Computed values

compound, case, theory, remark, final-state energy relative to the neutral passivated site and a hole at the Si valence-band maximum [eV]
near-interface Si dangling bond with three Si back-bonds at SiO2/Si(001), "0.7 Å into the Si from interface 2, total charge +1, reaction: Si-H → bare Si + H in a nearby bond", HSE06, one path at one site in one model; the products have a lower arrangement; this method missed its lab check, 1.82